formula	space group	functional	weighted electron mobility μ(m*_DOS/me)^(3/2) [cm2/V·s]	μe ∥ c in a uniaxial crystal [cm2/V·s]
InGeO3	P-31m	PBEsol, with HSE06's band energies	35	280